Simulation summary

MgMnP [P4/nmm, No. 129], (100) slab, 3.7 Å thick film
functional: LDA
remark: doubtful: it includes the strain energy of another functional's geometry
specific surface energy: 1.85 J/m2

Cd₄ZnSe₅ [R3m, No. 160], (11-20) slab, 8.5 Å thick film
functional: r2SCAN
specific surface energy: 0.34 J/m2

Cd₃Hg₂S₃Se₂ [C2, No. 5]
functional: r2SCAN+rVV10
E_form: -0.56 eV/atom

MnGa4 [R-3m], Ta substituting for Mn, 1 in 6
functional: PBEsol+DMFT
maximum long-time d-shell magnetic moment in the paramagnetic phase: 0.553 μB
largest unscreened (instantaneous) d-shell local moment: 1.968 μB

RbCl₃ [P-1, No. 2]
functional: PET-OMat-S (machine-learned potential)
modulus of rigidity (Hill average): 1.40 GPa
E_VRH: 3.68 GPa
Poisson's ratio (Voigt–Reuss–Hill average): 0.313
longitudinal sound velocity vl (polycrystalline): 1.673 km/s
transverse sound velocity vt of the polycrystalline aggregate: 0.873 km/s
Debye temperature from elastic constants: 82.83 K

CaYAgS3 [P21/m], (100) surface, 14.6 Å film
functional: LDA
remark: doubtful: it includes the strain energy of another functional's geometry
specific surface energy: 1.02 J/m2

Ca₃ZrPd₄ [P4/mmm, No. 123], (110) slab, 12.0 Å thick film
functional: HSE06
remark: doubtful: it includes the strain energy of another functional's geometry
specific surface energy: 0.83 J/m2

Cu₆InO₈Cl [Fm-3m, No. 225], neutral missing oxygen atom (v_O), 32-atom supercell
functional: r2SCAN
mean outward displacement of first-shell atoms from the defect site: -0.057 Å
maximum change in position of a host atom: 0.151 Å

Ni₂CuAl₄ [R-3m, No. 166]
functional: HSE06
DOS within ~0.2 eV of EF: 0.269 states/eV per atom

Zn₂SiO₄-II, iron replacing zinc (Fe_Zn), substituted fraction x = 1/12
functional: HSE06
lattice constant a: 7.039 Å
cell length c: 6.477 Å
⟨dNN⟩ (dopant site, 4-fold coordination): 2.007 Å
relative change in mean atomic volume: 0.362 %

AgCu₈ [R-3, No. 148]
functional: BLYP
remark: doubtful: it includes the strain energy of another functional's geometry
E_form: 0.09 eV/atom

Mg7BeC16 [Immm], far pair
functional: AM05
remark: doubtful: it includes the strain energy of another functional's geometry
defect–defect interaction energy (negative if attractive): 1.437 eV

Ga2SbS4 [I4/m], (100) surface, 7.2 Å film
functional: r2SCAN
average distance from each atom to its closest neighbor: 2.305 Å
film thickness measured between the outermost atomic centers: 6.194 Å
minimum nearest-neighbour distance: 2.229 Å

RuCo₄Ga₃ [P4/mmm, No. 123]
functional: PET-OMat-S (machine-learned potential)
V/N: 12.1 Å^3/atom

IrPd₅ [P-6m2, No. 187]
functional: r2SCAN
V/N: 14.8 Å^3/atom

MgCd₂ZnSe₄ [P-42m, No. 111], neutral missing zinc atom (v_Zn), 32-atom simulation cell, with respect to the elemental phases
functional: mBEEF
remark: doubtful: it includes the strain energy of another functional's geometry
energy of formation: 4.05 eV